DFT results

| compound | symmetry | case | theory | remark | computed bandgap [eV] | expt. |
|---|---|---|---|---|---|---|
| MoSSe | - | nanosheet | HSE06 | - | 2.25 | - |
| trigonal W$_{2}$MoO$_{9}$ | P$\bar{3}$m1 | - | PBEsol | - | 0.27 | - |
| monoclinic Sc$_{5}$Ga$_{2}$N$_{7}$ | C2/m | - | PBE | - | 0.67 | - |
| trigonal Mg$_{4}$As$_{2}$S | P3m1 | - | LAK | doubtful: the gap is so narrow that the bands may be crossed or inverted | 0.12 | - |
| Ba2HfPbO6 | P4/mmm | +1.2% uniaxial strain along [001] | HSE06 | - | 1.44 | - |
| MgO | P42/mnm | -2% uniaxial strain along [001] | PBE0@PBE | - | 5.86 | unstrained MgO (Fm-3m): band gap = 7.8 eV (direct) |
| hexagonal ZrBr$_{3}$ (zirconium(III) bromide) | P6$_{3}$/mcm | +1.6% (11$\bar{2}$0) biaxial strain | optB88-vdW | - | 0.00 | - |
| orthorhombic BN (boron nitride) | Fmm2 | +2% [010] uniaxial strain, lateral dimensions fixed | HSE06@PBE | - | 4.73 | unstrained BN (hexagonal, P63/mmc): band gap = 6.0 eV |
| NiAs-type MgTe | P63/mmc | at 3 GPa | GW (G0W0@PBE) | - | 1.53 | MgTe (zincblende, F-43m) at ambient pressure: band gap = 3.4 eV (direct, low temperature) |
| rhombohedral Mg$_{2}$SnGeO$_{6}$ | R3 | - | GW (G0W0@PBEsol) | - | 4.93 | - |
| cubic AlMn | Pm$\bar{3}$m | - | LDA | - | 0.00 | - |
| hexagonal AgYO$_{2}$ | P6$_{3}$/mmc | -1.5% (11$\bar{2}$0) biaxial strain | r²SCAN | - | 3.04 | - |